DFT results

rock salt Ga0.75Sc0.25N with Gd on 4.17% of the cation sites, stress-free, one quasi-random Ga34Sc12Gd2N48 cell | HSE06 on r2SCAN+rVV10 geometries (remark: not checked against measurements; 4f levels left out) | highest filled level relative to the wurtzite phase's (aligned at the anions): 0.62 eV | lowest empty level relative to the wurtzite phase's (aligned at the anions): -0.47 eV
a-HfO$_2$ with a surface OH coverage of 6.7 per nm², reaction O-H* + HfCl4 → O-HfCl3* + HCl at a full inhibitor layer of ethanol (bound by EtOH + OH* → C2H5O* + H2O; 5.9 per nm²), less one molecule per cell,, 1.19 nm² supercell | rev-vdW-DF2//r2SCAN+rVV10 (remark: not checked against measurements; one patch of a glass that a learned potential made) | transition-state energy (relative to the separated reactants): 0.64 eV | activation barrier (from the adsorbed state): 1.16 eV | shift of the transition-state energy by the inhibitor (inhibited less uninhibited surface, each at its best site): 1.96 eV | reaction energy (from the separated reactants to the adsorbed products): 0.59 eV | reaction energy (from the separated reactants to the separated products): 0.72 eV
MoF$_6$/MoSi$_2$(10-11) (hexagonal phase, Si termination) | optB88-vdW//rev-vdW-DF2 (remark: the same calculation in rev-vdW-DF2 missed its lab check on binding energies; the surface itself rearranges) | harmonic free energy of adsorption at 10 Pa (200 °C): -1.01 eV | harmonic free energy of adsorption at 10 Pa (300 °C): -0.79 eV | harmonic free energy of adsorption at 10 Pa (400 °C): -0.56 eV
amorphous oxide of In and Zn in the atomic ratio 5:1, In atom (bonded to 6 O at 2.07 to 2.34 Å), no defects, quench #2 | r2SCAN with semicore states (remark: such values missed their lab check, which had only other elements; a learned potential made the glass) | quadrupole coupling C_Q of ¹¹⁵In: 256 MHz
shorted MIM capacitor with a wurtzite AlN(0001) layer and SrRuO$_3$(001) electrodes (SrO termination), 8-cation-layer film, SrRuO$_3$ (cubic perovskite) strained to the film lattice, abrupt monodomain model | r2SCAN+rVV10 (remark: not checked against measurements; an electrode reconstructed; carriers spilled into the film in r2SCAN+rVV10, so barriers and fields reflect a pinned band edge, not the interface) | out-of-plane polarization in the film's middle as a share of the bulk's: 86 %
N + Co system (two neutral atoms in free space), lowest state found, impact parameter b = 0, vs. E$_{cm}$ | scalar-relativistic ωB97M-V (remark: not checked against measurements) | distance of closest approach (at 1000 eV): 0.3601 Å | distance of closest approach (at 3000 eV): 0.2235 Å
polar orthorhombic (Pca21) HfO2 with Sr on 3.12% of the cation sites and compensating vacancies on 1.56% of the O sites, (111) film at -2% biaxial strain, one quasi-random Hf31SrO63 cell, single domain, axis 1 the long one and 3 along the polarization as counted from fluorite | r2SCAN+rVV10 (remark: not checked against measurements) | elastic constant C11: 435 GPa | elastic constant C22: 400 GPa | elastic constant C33: 386 GPa | elastic constant C23: 133 GPa | elastic constant C13: 137 GPa | elastic constant C12: 175 GPa
reaction MoH(Cp)* → Mo(Cp)* + H* on Mo(111) | RPBE//rev-vdW-DF2 | activation barrier from the adsorbed reactant: 0.13 eV